Calculated properties

PBE0-D3(BJ) gives the gas-phase reaction RuI3 → RuI2 + I a Ru-I distance to the leaving ligand in the reactant of 2.523 Å, a total Wiberg-Mayer bond order to the leaving ligand of 0.92, a relaxed force constant of the bond that breaks of 178 N/m, a Bader charge on the leaving ligand in the reactant of -0.26 e and an electronic dissociation energy to unrelaxed fragments of 240 kJ/mol.